DFT results

Task: estimate the GGA-PBE result for the hexagonal intermetallic Be2Mn (10-10) surface (P6_3/mmc) (thickness t = 7.1 Å) (remark: doubtful).
Answer: workfunction 4.6 eV

Q: What does revPBE give for monoclinic SnMoSeS3 (Pm)?
A: The near-Fermi-level density of states (DOS, window half-width ≈ 0.4 eV) is 0.290 states/eV per atom.

Task: estimate the GGA-PBE result for the tetragonal YOCl (100) surface (thickness t = 3.9 Å).
Answer: CBM depth below vacuum 2.3 eV

Task: estimate the GGA-PBE result for the (001) surface of Ni3Sn4 (C2/m) (5.1 Å film).
Answer: near-Fermi-level density of states (DOS, window half-width ≈ 0.2 eV) 0.809 states/eV per atom

Q: What does GGA-PBE give for the Te_I defect in wurtzite LiI (1 out of 18)?
A: The a-axis length is 4.602 Å, the length of lattice vector c is 7.345 Å, the mean distance between the dopant and its 4 nearest neighbours is 2.878 Å and the relative change in volume per atom is 0.259 %.

Task: estimate the GGA-PBEsol result for cubic intermetallic Mg3Sc (Pm-3m).
Answer: a-axis length 4.480 Å

Task: estimate the PET-OMat-S (machine-learned potential) result for trigonal Ga6N5P (P3m1).
Answer: E_form -0.4 eV/atom

Q: What does HSE06@PBE give for the S_Te defect in alpha-GeTe (R3m) (1 out of 16)?
A: The computed largest gap near E_F is 0.551 eV and the computed HOMO-LUMO energy gap ΔE_HL is 0.551 eV.
In the lab, undoped GeTe (R3m) shows an optical gap of 0.5 eV.